Calculated properties

| Crystal | Symmetry | System | Functional | Remark | Result | measured |
|---|---|---|---|---|---|---|
| hexagonal Ta4Rh3 | P6/mmm | neutral Rh vacancy defect (Vac_Rh), 28-atom cell, Rh-rich | MACE-MPA-0 (machine-learned potential) | - | formation energy 2.71 eV | - |
| orthorhombic Y3ScO6 | Cmc21 | neutral Sc vacancy defect (Vac_Sc), 40-atom cell | LDA | - | net magnetic moment of the simulation cell (spin only) 3 μ_B; largest on-site spin moment 0.662 μ_B | - |
| monoclinic InGa3Sb2Bi2 | C2 | - | PBEsol | - | formation energy -0.04 eV per atom | - |
| orthorhombic La5Ru2Sn | Fmmm | neutral O interstitial (O_i), 32-atom cell, from the pure elements | LDA | doubtful: it includes the strain energy of another functional's geometry | formation energy -5.80 eV | - |
| orthorhombic Cu3BiSe4(110) surface | Pmn21 | 10.4 Å film | SevenNet-l3i5 (machine-learned potential) | - | surface formation energy 0.22 J/m2 | - |
| monoclinic AlSeAt | C2/m | neutral At interstitial (At_i), 36-atom cell, from the pure elements | r²SCAN+D3(BJ) | doubtful: it includes the strain energy of another functional's geometry | formation energy 1.31 eV | - |
| tetragonal LaAuN(100) surface | P4/nmm | 7.3 Å film | HSE06 | doubtful: it includes the strain energy of another functional's geometry | surface formation energy 1.17 J/m2 | - |
| HfNbSn2S8 | - | neutral S vacancy defect (Vac_S) (site 5 of 8) in a sheet, 36-atom cell | r²SCAN+D3(BJ)-ATM | - | workfunction 5.48 eV | - |
| monoclinic PbAtI | Cm | - | r²SCAN+rVV10 | - | bulk elastic modulus 15 GPa | - |
| cubic Nb6RhAu | Pm-3 | neutral Rh on the Au site (Rh_Au), 32-atom cell | r2SCAN | - | density of states within about 0.4 eV of the Fermi energy 0.965 states/eV per atom | - |
| CuAg6Pd5Sn4 | Fmm2 | - | r2SCAN | - | density of states within about 0.4 eV of the Fermi energy 0.348 states/eV per atom; E_mix (ref. Cu3Ag3Sn2 and Ag3Pd3Sn2, both Pmm2) -13.44 meV/atom | - |
| hexagonal Ca2Mg3Zn | P63/mmc | - | HSE06 | doubtful: it includes the strain energy of another functional's geometry | formation energy -0.14 eV per atom | - |
| orthorhombic AuCu2Sn | Amm2 | Li at the Cu position (Li_Cu) (site 2 of 3), 12.5% Li | LDA | - | density of states within about 0.4 eV of the Fermi energy 0.285 states/eV per atom | - |
| MgCoAs | Pnma | (110) surface, 6.7 Å film | PBEsol | - | density of states within about 0.2 eV of the Fermi energy 0.758 states/eV per atom; spin polarization near EF -20.83 %; largest on-site spin moment 0.966 μ_B | - |
| kieserite-type H2MnSeO5 | - | Cu at the Mn position (Cu_Mn), 1 in 4 | r2SCAN | not the ground state | net magnetic moment of the simulation cell (spin only) 16 μ_B; largest on-site spin moment 4.364 μ_B | - |
| AuAg4 | R-3m | - | vdW-DF-C09 | - | density of states within about 0.2 eV of the Fermi energy 0.260 states/eV per atom | - |
| tetragonal BaMgO2 | P4/nmm | - | PBEsol | doubtful: the cell is unstable against strain in DFT | c11 98.84 GPa; c12 175.0 GPa; c13 42.77 GPa; c33 173.6 GPa; c44 39.75 GPa | - |
| Zr2B | R3m | (11-20) surface, 4.8 Å film | r2SCAN | doubtful: the cells may differ in a second way, such as a distortion that only some of them made, so their differences needn't come from the stated change | surface formation energy 2.08 J/m2 | - |
| SrAu2In | P63/mmc | (10-10) surface, 12.4 Å film | r²SCAN+SOC | - | calculated energy gap 0.00 eV | - |
| tetragonal HfZrTi2Mn2Ru2 | P-4m2 | - | PBEsol | - | E_mix (ref. ZrTiMnRu and HfTiMnRu, both F-43m) 0.243 meV/atom | - |
| hexagonal LaH3O3 | P63/m | neutral La vacancy, 28-atom cell, from the pure elements | mBEEF | doubtful: it includes the strain energy of another functional's geometry | formation energy 14.70 eV | - |
| hexagonal Mg3Ir2RhIn3(10-10) surface | P-62m | 13.2 Å film | PBEsol | - | calculated energy gap 0.00 eV | - |
| hexagonal ThCd2(11-20) surface | P6/mmm | 12.5 Å film | HISS | - | workfunction 4.09 eV | - |
| tetragonal TaAu(110) surface | P4/mmm | 12.2 Å film | r2SCAN | - | surface formation energy 2.08 J/m2 | - |
| rhombohedral TaNbCo3Cu | R3m | W at the Ta position (W_Ta), 1 in 4 | PBEsol | - | density of states within about 0.4 eV of the Fermi energy 1.342 states/eV per atom | - |
| hexagonal TaMo2C(11-20) surface | P63/mmc | 7.5 Å film | HSE06 | doubtful: it includes the strain energy of another functional's geometry | surface formation energy 3.03 J/m2 | - |
| RbTlC2O6 | R-3 | neutral Tl interstitial, 30-atom cell, from the pure elements | r²SCAN+D4 | - | formation energy 1.07 eV | - |
| cubic cadmium sulphide | F-43m | Cr at the Cd position (Cr_Cd), 1 in 16 | r²SCAN+rVV10 | doubtful: the run may have ended in a false, metastable or unconverged electronic or spin state | calculated width of the largest electronic gap close to EF 0.842 eV; calculated HOMO-LUMO energy gap ΔEHL 0.000 eV | undoped CdS (sphalerite, F-43m): band gap 2.4 eV |
| rhombohedral YSc2Pd4Zn(11-20) surface | R-3m | 11.4 Å film | PBEsol | - | workfunction 3.64 eV | - |
| monoclinic InSnI3(110) surface | C2/m | 8.6 Å film | HSE06 | - | calculated lowest direct bandgap 2.727 eV | - |
| trigonal HfTaN2 | P-3m1 | - | r²SCAN+SOC | - | mean atomic volume 11.3 Å³ per atom | - |
| trigonal Zr3TiAs4(11-20) surface | P3m1 | 3.7 Å film | r²SCAN+SOC | doubtful: it includes the strain energy of another functional's geometry | surface formation energy 1.09 J/m2 | - |